DFT results

[hybrid DFT (HSE06)] monoclinic zirconia, ruthenium-on-zirconium substitution (RuZr), charge 0, spin 1, about C1 symmetry, nucleus: O with 3 Zr at 2.07 to 2.15 Å, 2.8 Å from the atom with the most spin: Fermi contact hyperfine coupling a_iso of ¹⁷O = -5.58 MHz, anisotropic ¹⁷O hyperfine coupling constant b (A∥ = a + 2b) = -2.17 MHz, ¹⁷O quadrupole coupling constant = 1.76 MHz, asymmetry parameter η = 0.38, net spin within the atom's Voronoi cell = 0.025 electrons, spin-up minus spin-down s occupation in the atom's PAW sphere = 0.001 electrons